First-principles data

## the reaction N2O* → NO* + N* on Ru(0001) precovered with 1.9 (MeCp) per nm², 1.59 nm² cell
rev-vdW-DF2 results
N-N distance in the transition state (breaking bond): 1.68 Å
magnitude of the transition state's imaginary frequency (rigid slab): 328 cm-1
net Bader charge on the adsorbate in the transition state: -1.30 e
zero-point correction to the forward barrier: -0.02 eV

## (CH3)2NNH2(a) → N(CH3)2(a) + NH2(a) on Mo(110) precovered with 1.7 × 10¹⁴ C6H6/cm², lateral cell area: 1.75 nm²
rev-vdW-DF2 results
N-N distance in the transition state (breaking bond): 1.78 Å
magnitude of the transition state's imaginary frequency (rigid slab): 552 cm-1
net Bader charge on the adsorbate in the transition state: -0.24 e
zero-point correction to the forward barrier: -0.09 eV